Calculated properties

1. amorphous InGaZnO4 of low density (5.24 g/cm³), O atom (bonded to 1 In, 1 Ga and 1 Zn at 1.81 to 2.07 Å), defect-free, quenched sample 1: r²SCAN with semicore states (remark: such values missed their lab check; a learned potential made the glass) oxygen-17 quadrupolar coupling C_Q 4.76 MHz